Calculated properties

The band of the rock of CH3 bonded to N (mixed with the antisymmetric N-C stretch of CH3 bonded to N; the 3rd highest in wavenumber of 3 such; 6 modes per cell) at the reacting site after the step Ge-O-H* + Hf(NMe2)4 → Ge-O-Hf(NMe2)3* + HNMe2 (earlier: GeCl4 binds at O-H and loses Cl as HCl, then H2O replaces the grafted group's Cl with OH, releasing HCl (three times)) on α-cristobalite SiO₂(101) surface with 4.9 single silanol groups per nm² (1.6 nm² cell) was studied in DFT-PBEsol (remark: such values missed their lab check in r2SCAN+rVV10; the product may have lower forms), where its intensity-weighted centroid of the harmonic frequencies equals 1037 1/cm.